Simulation summary

[r²SCAN on HSE06 geometries] α-Al2O3 (R-3c), F on O's site next to a vacancy of Al, charge -1, spin 1/2, about C1 symmetry, nucleus: O with 3 Al at 1.76 to 1.84 Å, 3.13 Å from the atom with the most spin: eQV_zz/h at the ¹⁷O nucleus = 1.51 MHz, Voronoi atomic spin population ρ = 0.059 electrons
[LAK + Boltzmann transport with a constant mean free path] Ir2Si (Pnma, No. 62), after r2SCAN structural relaxation, unit cell with b < a < c (remark: not checked against measurements): orbital MR (B ⊥ I, Bλ = 100 T nm, three-axis average) = 1.5 %, orbital MR (B ⊥ I, Bλ = 1000 T nm, three-axis average) = 39 %, longitudinal orbital MR ratio [ρ(B) − ρ(0)]/ρ(0) at Bℓ = 100 T nm, three-axis mean = 0.81 %, longitudinal orbital MR ratio [ρ(B) − ρ(0)]/ρ(0) at Bℓ = 1000 T nm, three-axis mean = 21 %
[ωB97M-V//r²SCAN+rVV10] Ti(NMe2)4 adsorbed on bare amorphous InGaZnO4, coverage 0.86 per nm², reacted: split into TiC6H18N3 (on O and Zn) and C2H6N (on Ga), 1 Ti-N bond opened (remark: not checked against measurements; one small patch, and a learned potential made the glass; other products may be lower): energy of reactive adsorption from the gas phase, negative for exothermic adsorption = -4.05 eV
[harmonic transition-state theory on rev-vdW-DF2] ligand-dissociation step Ir(cyclo[CCHCHCHCH])(C2H4)2* ⟶ Ir(C2H4)2* + cyclo[CCHCHCHCH]* at the Ir(111) surface (remark: this method missed its lab check on barriers; the saddle has no imaginary mode on a rigid slab; the saddle is mainly another motion than the bond's breaking): log10 k_f(200 °C) in s⁻¹ = 5.3, log10 k_f(300 °C) in s⁻¹ = 6.8, log10 k_f(400 °C) in s⁻¹ = 7.8, log10 of the reverse rate constant in s⁻¹ at 300 °C, per site at unit coverages = 10.3
[ωB97M-V/SMD//B3LYP-D4 with no outer waters] the aqueous conversion of [NbO(NH3)(OH)3(H2O)] (distorted octahedral, singlet) to [NbO(NH3)(OH)3] (trigonal bipyramidal, singlet), balanced by liquid water (remark: not checked against measurements): standard Gibbs free energy change at 25 °C = 2.0 kJ/mol
[r²SCAN+rVV10 on rescaled rev-vdW-DF2 geometries] Si-doped Ta(110) (one substitutional dopant, site 4.6 Å below the surface) (remark: the same calculation in rev-vdW-DF2 missed its lab check on pure metals): E_sub (Si replacing Ta, solid Si and Ta as references) = -0.63 eV
[scalar-relativistic MP2] an isolated pair of neutral Ti and Rb atoms, lowest electronic state found, relative to the separate atoms (remark: not checked against measurements): pair interaction energy at an interatomic distance of 1.5 Å = 19.00 eV, pair interaction energy at an interatomic distance of 1.6 Å = 13.18 eV, pair interaction energy at an interatomic distance of 1.8 Å = 6.393 eV, pair interaction energy at an interatomic distance of 2 Å = 3.335 eV
[r²SCAN+rVV10] SiH3(NMe2) adsorbed on β-Si3N4(0001) with 6.0 OH and 6.0 NH per nm², adsorbed as the whole molecule, 0.67 per square nanometre (remark: not checked against measurements; the surface is metastable, as it has a lower form): adsorbate binding energy E_b (more negative = stronger binding) = -0.68 eV
[ωB97M-V/SMD//B3LYP-D4] aqueous WO2(OH)-OWO2OH + H3PO4 reaction (W–O cleavage, WO3 cluster model), extra explicit waters: 3, etchant: 1 M, path: new group binds to the metal first (remark: this method missed its lab check; rough, as its top isn't a saddle; the metal has fewer neighbors than in many solids, so may react far more easily than its film; the metal may hold too few waters; ωB97M-V's barriers on metals are below measured ones; forms with a further bridge, which can be much lower, were left out): activation free energy at 25 °C (largest rise from the reactants or any earlier minimum) = 43.4 kJ/mol, log10(k_Eyring/s⁻¹) per bond at 25 °C with 1 mol/L etchant = 5.2
[rev-vdW-DF2] solid-state Al(C6H15N)Br3 whose C6H15N unit is written CCN(CC)CC in SMILES, molecular crystal, space group Pna21, 4 formula units per primitive cell, an ordered model of a disordered crystal (remark: this method missed its lab check on differences between like compounds; this functional's sublimation energies depend on the pseudopotentials): sublimation energy excluding zero-point and thermal contributions = 118.3 kJ/mol, enthalpy of sublimation at 298 K, estimated as the static sublimation energy minus 2RT = 113.3 kJ/mol, cohesive energy of the crystal relative to unrelaxed molecules = 121.7 kJ/mol, monomer relaxation energy E(optimized) − E(crystal geometry) = -3.4 kJ/mol
[r²SCAN + T-matrix and Boltzmann transport] beta-Ga2O3 (C2/m), Be on Ga's site, tetrahedral Ga site, charge -1, no free-carrier scattering, 1e20 defects/cm³, averaged over directions (remark: this method missed its lab check on dopants that give free carriers; the defect's scattering is probably a little low; the change in the bonds probably reaches beyond the atoms calculated; probably a little high, from the phonon mesh): reduction in lattice thermal conductivity at 300 K = 8.3 %, added lattice thermal resistivity Δ(1/κ_L) at 300 K = 4.8 m K/kW
[optB88-vdW//r²SCAN+rVV10] bare Ru(0001), full inhibitor layer of phenol (bound by phenol → C6H5O* + ½ H2), 1.57 nm² cell, 2.5 molecules per nm² (remark: r2SCAN+rVV10 missed its lab check on layers' densities and losses): layer-averaged reaction energy per molecule = -2.28 eV, reaction energy of putting back the most weakly held molecule = -1.74 eV
[LDA] wurtzite GaN containing 8.33 at.% ytterbium relative to total cations, cell and ions relaxed to zero stress, single Ga44Yb4N48 SQS cell (remark: not checked against measurements): electromechanical coupling coefficient k_t² = 3.4 %
[optB88-vdW//r²SCAN+rVV10] Cu2O(100) with 5.6 bridging OH per nm² (a model of copper's native oxide), MoCl5 adsorbed on a full inhibitor layer of aniline (bound by aniline + OH* → C6H6N* + H2O; 4.2 per nm²), less one molecule per cell,, 1.43 nm² cell (remark: not checked against measurements; the adsorbed precursor is ionized, so this holds only at about one per cell): non-dissociative adsorption energy (negative if bound) = -1.78 eV
[r²SCAN on HSE06 geometries] diamond cubic Si (Fd-3m), B on Si's site next to Zn on Si's site, charge 0, spin 1/2, about Cs symmetry, nucleus: B with 3 Si at 2.04 Å, part of the defect, 4.29 Å from the atom with the most spin (remark: the ground state is unsure; probably depends on the cell's size; in a test radical the isotropic part was over 25% off the all-electron value): isotropic component of the boron-11 hyperfine interaction = 1.64 MHz, ¹¹B anisotropic hyperfine constant b (A∥ = a + 2b) = -0.75 MHz
[r2SCAN] nickel monoaluminide (Pm-3m, No. 221), Pt_Al at the (112) APB, R = 1/2[11-1]: Bader charge of Pt at the site nearest the fault plane = -2.06 e, d_min(Pt–X) at the site nearest the fault plane, X = any neighboring atom = 2.479 angstrom, Q_Bader(Pt), far from the fault = -1.48 e, nearest-neighbor distance of Pt far from the fault = 2.599 angstrom, relaxation volume at a bulk-like site far from the fault plane = 2.8 Å³
[HSE06 on r²SCAN+rVV10 geometries] polar AbA BcB configuration of parallel bilayer MoS2, layers pressed together at 0.5 GPa, registry given from bottom to top, anions as capital letters (remark: not checked against measurements): splitting between the two highest valence bands at K = 62 meV, interlayer electrostatic potential difference (top minus bottom, averaged over each layer's atoms) = -55.9 mV
[optB88-vdW//rev-vdW-DF2] step in which adsorbed CHCHCHCHCHCHCCH and adsorbed O react to give adsorbed CHCHCHCHCHCHCC and adsorbed OH on Cu(111) (remark: not checked against measurements): reaction energy with each species adsorbed separately = -0.31 eV
[PBE0-D3(BJ)//ωB97X-D3(BJ)] gas-phase reaction MoOF4 + Si(OH)2(OSiH3)2 → Mo(OSi(OH)(OSiH3)2)(OH)F4, second reactant: a molecular model of a geminal silanol; surface modeled: silica (remark: not checked against measurements): reaction enthalpy ΔH_r (298 K) = 7.6 kJ/mol
[r²SCAN+rVV10] organosilicate glass (SiCOH) with two methyl groups to three Si (modelled as Si27C18O45H54), reaction Si-CH3 + HBr → Si-Br + CH4 of one molecule with one Si-CH3 bond, at one 1.84 Å bond picked as typical, with the attacked Si bonded to 3 O and 1 C, and the leaving C to 3 H and 1 Si at angles of 110°, 112° and 112° to the bond (remark: not checked against measurements; the glass is a bond-switching model): E(pre-reaction complex) − E(empty glass) − E(free molecule) = -0.39 eV
[RPBE-D3//r²SCAN+rVV10] Hf(OMe)4 adsorbed on amorphous HfO2 with 6.7 OH per nm², adsorbed as the whole molecule, 0.84 per square nanometre (remark: not checked against measurements; one small patch, and a learned potential made the glass; counts from the monomer, though the vapour can be largely dimers): adsorbate binding energy E_b (more negative = stronger binding) = -2.19 eV
[scalar-relativistic CCSD(T)] isolated He⁰–He⁰ atom pair, energies in the center-of-mass system, collision at zero impact parameter, lowest state found (remark: the same calculation in r2SCAN missed its lab check on noble gases' repulsion below 80 eV): distance of closest approach r_0 at E = 1 eV = 1.334 angstrom, distance of closest approach r_0 at E = 3 eV = 1.070 angstrom, distance of closest approach r_0 at E = 10 eV = 0.768 angstrom, distance of closest approach r_0 at E = 30 eV = 0.4788 angstrom, distance of closest approach r_0 at E = 100 eV = 0.2319 angstrom, distance of closest approach r_0 at E = 300 eV = 0.1156 angstrom
[LAK on r²SCAN geometries] amorphous In-Ga-Zn-O (In:Ga:Zn = 2:1:2), O atom (bonded to 2 In and 2 Zn at 2.01 to 2.28 Å), non-defective cell, melt-quench realization 1 (remark: such values missed their lab check; a learned potential made the glass): nuclear quadrupole coupling constant C_Q of ¹⁷O = 3.46 MHz
[RPBE//rev-vdW-DF2] elementary step CCHCHCCCHO* + * → CCHCHCCCO* + H* on Mo(111): energy barrier for the surface reaction from the adsorbed initial state = 0.59 eV
[scalar-relativistic r²SCAN] single gas-phase pair of neutral Ni and Hg atoms, lowest potential curve found, separated-atom asymptote set to zero (remark: not checked against measurements): pair interaction energy at an interatomic distance of 0.35 Å = 7897.6 eV, pair interaction energy at an interatomic distance of 0.4 Å = 5378.4 eV, pair interaction energy at an interatomic distance of 0.45 Å = 3793.0 eV, pair interaction energy at an interatomic distance of 0.5 Å = 2734.3 eV, pair interaction energy at an interatomic distance of 0.6 Å = 1448.1 eV, pair interaction energy at an interatomic distance of 0.7 Å = 797.0 eV
[r²SCAN-D4/SMD//B3LYP-D4] reaction in water of the H2PO4⁻ anion with the silicon nitride model compound Si(NH2)3-NHSiH3 to break the Si–N bond, microsolvated by 3 extra waters, 1 mol/L etchant, associative route (remark: this method missed its lab check): free energy of the pre-reaction complex with respect to the isolated reactants at 25 °C = 0.4 kJ/mol, free energy of the Si–O bond-forming transition state TS1 relative to the isolated reactants at 25 °C = 25.6 kJ/mol, relative free energy ΔG of the adduct IM1 at 25 °C (separated reactants taken as zero) = -24.8 kJ/mol, Gibbs free energy of the second transition state (H transfer) relative to the separated reactants at 25 °C = -19.6 kJ/mol, Gibbs free energy of the second intermediate (adduct) relative to the separated reactants at 25 °C = -19.1 kJ/mol, Gibbs free energy of TS3 (Si-N bond cleavage) relative to the separated reactants at 25 °C = -1.0 kJ/mol
[ωB97X-D3(BJ)] gaseous PtH(CH3O)Cl2(CO)2: dipole moment μ = 2.67 D
[B2GP-PLYP-D3(BJ)//ωB97X-D3(BJ)] gas-phase W(CO)2(PH3) fragmentation yielding W(CO)(PH3) and CO (remark: not checked against measurements): bond dissociation energy at 0 K = 3.07 eV
[r²SCAN+rVV10] amorphous-phase Y2O3, reaction Y-O + HF → Y-F + H-O of one molecule with one Y-O bond, at one 2.18 Å bond picked for a low product, with the attacked Y bonded to 6 O, and the leaving O to 3 Y at angles of 98° and 110° to the bond, in the product (remark: a learned potential made the glass; other bonds change too; the molecule falls apart with no barrier; the attacked bond doesn't fully break): Y–O distance for the scissile bond (attacked to departing atom) = 2.26 angstrom, Y–F distance (attacked atom to the molecule's F) = 2.49 angstrom, d(F_molecule–H_transferred) = 3.45 angstrom, distance between the leaving-group oxygen and the transferring hydrogen = 1.01 angstrom
[PBEsol] polar o-phase of ZrO2 (Pca2₁), coherently strained (101) film, 0% biaxial, single ferroelectric domain, 1-axis long, 3-axis parallel to the fluorite-referenced polarization (remark: not checked against measurements): e33 piezoelectric coefficient = -1.56 C/m², e31 piezoelectric coefficient = -1.57 C/m², e32 piezoelectric coefficient = -1.80 C/m², e15 piezoelectric coefficient = -0.26 C/m², e24 piezoelectric coefficient = 0.78 C/m²
[BEEF-vdW on rescaled rev-vdW-DF2 geometries] substitutional P at the Ir site 2.3 Å below the Al/Ir-terminated IrAl(110) surface, P does not stay on-site when relaxed (remark: the same calculation in rev-vdW-DF2 missed its lab check on pure metals): substitutional impurity formation energy (μ_P set by gaseous PH3 minus 3/2 H2, μ_Ir by bulk solid Ir) = 2.25 eV, segregation energy relative to the equivalent site 4.4 Å below the surface (negative if this site is favored) = -0.88 eV
[ωB97X-D3(BJ)] prereactive complex in the gas-phase abstraction reaction of H atoms with Zn(C2H5)2 forming Zn(C2H4)(C2H5) and H2, doublet state: distance between the C and H atoms whose bond is broken in the reaction = 1.10 angstrom, MBO(C–H) for the bond broken during the reaction = 0.96, H–H distance (bond formed in the reaction) = 3.02 angstrom, MBO(H–H) for the bond made in the reaction = 0.00